SrSnP (space group #129); TM; density of states within about 0.2 eV of the Fermi level: 0.262 states/eV per atom